DFT results

[PBE0-D3(BJ)/SMD//B3LYP-D4] Si–N bond cleavage in the silicon oxynitride cluster model Si(NHSiH3)(OSiH3)(OH)-NHSiH3 by HF together with H3O⁺ in aqueous solution, explicit solvation by 3 extra waters, 1 molar etchant in preassociated form, associative channel (remark: this method missed its lab check): Gibbs energy of the reactant complex relative to the separated reactants (25 °C) = 11.9 kJ/mol, Gibbs energy of the first transition state relative to the separated reactants (Si-F forms and H transfer, 25 °C) = 34.0 kJ/mol, Gibbs energy of the first intermediate relative to the separated reactants (adduct, 25 °C) = -5.0 kJ/mol, Gibbs energy of the second intermediate relative to the separated reactants (adduct, 25 °C) = -5.3 kJ/mol, Gibbs energy of the second transition state relative to the separated reactants (H transfer, 25 °C) = -6.2 kJ/mol, Gibbs energy of the third intermediate relative to the separated reactants (adduct, 25 °C) = -24.8 kJ/mol